First-principles data

We ran G0W0@ωB97X-D3(BJ)//ωB97X-D3(BJ) on gaseous WOF (name: fluorooxotungsten) (remark: not checked against measurements) and found that its EB of occupied level 7 (numbered from the HOMO, degenerate levels grouped) is 15.4 eV, its EB of occupied level 8 (numbered from the HOMO, degenerate levels grouped) is 16.4 eV, its EB of occupied level 9 (numbered from the HOMO, degenerate levels grouped) is 28.5 eV and its EB of occupied level 10 (numbered from the HOMO, degenerate levels grouped) is 36.1 eV.

We ran G0W0@ωB97X-D3(BJ)//ωB97X-D3(BJ) on gaseous La(CF3)2 (name: bis(trifluoromethyl)lanthanum) (remark: not checked against measurements) and found that its EB of occupied level 7 (numbered from the HOMO, degenerate levels grouped) is 16.2 eV, its EB of occupied level 8 (numbered from the HOMO, degenerate levels grouped) is 18.1 eV, its EB of occupied level 9 (numbered from the HOMO, degenerate levels grouped) is 18.7 eV, its EB of occupied level 10 (numbered from the HOMO, degenerate levels grouped) is 19.4 eV, its EB of occupied level 11 (numbered from the HOMO, degenerate levels grouped) is 22.6 eV and its EB of occupied level 12 (numbered from the HOMO, degenerate levels grouped) is 25.9 eV.

When gaseous LuF3 (name: lutetium trifluoride) is calculated with G0W0@ωB97X-D3(BJ)//ωB97X-D3(BJ) (remark: not checked against measurements), the EB of occupied level 7 (numbered from the HOMO, degenerate levels grouped) is 33.9 eV, the EB of occupied level 8 (numbered from the HOMO, degenerate levels grouped) is 35.4 eV and the EB of occupied level 9 (numbered from the HOMO, degenerate levels grouped) is 38.2 eV.

When gaseous Ir(EtCp)(CO)2 (name: dicarbonyl(ethylcyclopentadienyl)iridium) is calculated with G0W0@ωB97X-D3(BJ)//ωB97X-D3(BJ) (remark: not checked against measurements), the EB of occupied level 7 (numbered from the HOMO, degenerate levels grouped) is 12.7 eV, the EB of occupied level 8 (numbered from the HOMO, degenerate levels grouped) is 13.0 eV, the EB of occupied level 9 (numbered from the HOMO, degenerate levels grouped) is 13.8 eV, the EB of occupied level 10 (numbered from the HOMO, degenerate levels grouped) is 14.3 eV, the EB of occupied level 11 (numbered from the HOMO, degenerate levels grouped) is 15.0 eV and the EB of occupied level 12 (numbered from the HOMO, degenerate levels grouped) is 15.0 eV.

When gaseous HNsBu2 (name: di-sec-butylamine) is calculated with G0W0@ωB97X-D3(BJ)//ωB97X-D3(BJ), the EB of occupied level 7 (numbered from the HOMO, degenerate levels grouped) is 12.5 eV, the EB of occupied level 8 (numbered from the HOMO, degenerate levels grouped) is 12.9 eV, the EB of occupied level 9 (numbered from the HOMO, degenerate levels grouped) is 13.2 eV, the EB of occupied level 10 (numbered from the HOMO, degenerate levels grouped) is 13.6 eV, the EB of occupied level 11 (numbered from the HOMO, degenerate levels grouped) is 14.4 eV and the EB of occupied level 12 (numbered from the HOMO, degenerate levels grouped) is 14.7 eV.

When gaseous GaS (name: gallium monosulfide) is calculated with G0W0@ωB97X-D3(BJ)//ωB97X-D3(BJ) (remark: not checked against measurements), the EB of occupied level 7 (numbered from the HOMO, degenerate levels grouped) is 20.8 eV and the EB of occupied level 8 (numbered from the HOMO, degenerate levels grouped) is 27.4 eV.

When gaseous WBr5 (name: tungsten pentabromide) is calculated with G0W0@ωB97X-D3(BJ)//ωB97X-D3(BJ) (remark: not checked against measurements), the EB of occupied level 7 (numbered from the HOMO, degenerate levels grouped) is 12.2 eV, the EB of occupied level 8 (numbered from the HOMO, degenerate levels grouped) is 12.7 eV, the EB of occupied level 9 (numbered from the HOMO, degenerate levels grouped) is 13.1 eV, the EB of occupied level 10 (numbered from the HOMO, degenerate levels grouped) is 13.2 eV, the EB of occupied level 11 (numbered from the HOMO, degenerate levels grouped) is 13.5 eV and the EB of occupied level 12 (numbered from the HOMO, degenerate levels grouped) is 14.2 eV.

We ran G0W0@ωB97X-D3(BJ)//ωB97X-D3(BJ) on gaseous SiCl3(OiPr) (name: trichloro(isopropoxy)silane) and found that its EB of occupied level 7 (numbered from the HOMO, degenerate levels grouped) is 13.3 eV, its EB of occupied level 8 (numbered from the HOMO, degenerate levels grouped) is 13.7 eV, its EB of occupied level 9 (numbered from the HOMO, degenerate levels grouped) is 14.3 eV, its EB of occupied level 10 (numbered from the HOMO, degenerate levels grouped) is 14.3 eV, its EB of occupied level 11 (numbered from the HOMO, degenerate levels grouped) is 14.8 eV and its EB of occupied level 12 (numbered from the HOMO, degenerate levels grouped) is 15.7 eV.

We ran G0W0@ωB97X-D3(BJ)//ωB97X-D3(BJ) on gaseous Sc(OEt)3 (name: triethoxoscandium) (remark: not checked against measurements) and found that its EB of occupied level 7 (numbered from the HOMO, degenerate levels grouped) is 15.2 eV, its EB of occupied level 8 (numbered from the HOMO, degenerate levels grouped) is 15.5 eV, its EB of occupied level 9 (numbered from the HOMO, degenerate levels grouped) is 15.8 eV, its EB of occupied level 10 (numbered from the HOMO, degenerate levels grouped) is 19.8 eV, its EB of occupied level 11 (numbered from the HOMO, degenerate levels grouped) is 20.0 eV and its EB of occupied level 12 (numbered from the HOMO, degenerate levels grouped) is 23.5 eV.

We ran G0W0@ωB97X-D3(BJ)//ωB97X-D3(BJ) on gaseous HfI(NMe2)3 (name: tris(dimethylamido)iodohafnium) (remark: not checked against measurements) and found that its EB of occupied level 7 (numbered from the HOMO, degenerate levels grouped) is 13.9 eV, its EB of occupied level 8 (numbered from the HOMO, degenerate levels grouped) is 15.1 eV, its EB of occupied level 9 (numbered from the HOMO, degenerate levels grouped) is 15.5 eV, its EB of occupied level 10 (numbered from the HOMO, degenerate levels grouped) is 15.6 eV, its EB of occupied level 11 (numbered from the HOMO, degenerate levels grouped) is 16.1 eV and its EB of occupied level 12 (numbered from the HOMO, degenerate levels grouped) is 19.8 eV.

We ran G0W0@ωB97X-D3(BJ)//ωB97X-D3(BJ) on gaseous TaCl3 (name: tantalum trichloride) (remark: not checked against measurements; a ground state's spin is unsure; spin-contaminated) and found that its EB of occupied level 7 (numbered from the HOMO, degenerate levels grouped) is 25.3 eV.

When gaseous Sc(OMe)2 (name: dimethoxoscandium) is calculated with G0W0@ωB97X-D3(BJ)//ωB97X-D3(BJ) (remark: not checked against measurements), the EB of occupied level 7 (numbered from the HOMO, degenerate levels grouped) is 21.6 eV, the EB of occupied level 8 (numbered from the HOMO, degenerate levels grouped) is 29.7 eV, the EB of occupied level 9 (numbered from the HOMO, degenerate levels grouped) is 38.4 eV and the EB of occupied level 10 (numbered from the HOMO, degenerate levels grouped) is 38.8 eV.